DFT results

DFT-r2SCAN gives strontium indium silicide (Sr₈In₂Si) (space group No. 71) a 5s-projected electron count per In site in the occupied bands of 1.6, a DOS-weighted average of E − EF over occupied In 5s states of -5.05 eV, a 5p-projected electron count per In site in the occupied bands of 3.8, a DOS-weighted average of E − EF over occupied In 5p states of -0.95 eV, a 3p-projected electron count per Si site in the occupied bands of 4.2 and a DOS-weighted average of E − EF over occupied Si 3p states of -1.70 eV.